Calculations on Ga in fcc Au: grain-boundary diffusion, Σ9 (221)[1-10] symmetric tilt with PBEsol (remark: the same calculation in r2SCAN missed its lab check) yield an excess energy of Ga on a substitutional site over the most favorable Ga configuration there of 0.00 eV, an energy of the Ga–vacancy complex on Au sites above the most stable Ga configuration there of 0.52 eV and an energy of the Ga interstitial/interstitialcy relative to the lowest-energy Ga configuration there of 0.22 eV.